Task: estimate the r²SCAN result for the 193Ir Mössbauer spectrum of BaIrGe2 in Cmcm.
Answer: isomer shift against Ir metal (Ir) 0.50 mm/s

Q: What does r²SCAN give for the 193Ir Mössbauer spectrum of La2IrZn16 in R3m?
A: The isomer shift against Ir metal (Ir) is -0.69 mm/s.

Q: What does r²SCAN give for the 193Ir Mössbauer spectrum of NaIr2Ga2 in P4/mbm?
A: The isomer shift against Ir metal (Ir) is -0.31 mm/s.

Q: What does r²SCAN give for the 193Ir Mössbauer spectrum of RuIrGe2 in Pmc21?
A: The isomer shift against Ir metal (Ir) is -1.09 mm/s.

Q: What does r²SCAN give for the 193Ir Mössbauer spectrum of Ba8IrAgAu2 in P2/m?
A: The isomer shift against Ir metal (Ir) is 3.11 mm/s.

Q: What does r²SCAN give for the 193Ir Mössbauer spectrum of La2IrPd in Amm2?
A: The isomer shift against Ir metal (Ir) is 2.42 mm/s.

Task: estimate the r2SCAN+rVV10 result for the 193Ir Mössbauer spectrum of Sr6IrPt in Amm2.
Answer: isomer shift against Ir metal (Ir) 2.11 mm/s

Q: What does r²SCAN give for the 193Ir Mössbauer spectrum of HgCrIrO6 in C2?
A: The isomer shift against Ir metal (Ir) is 0.57 mm/s.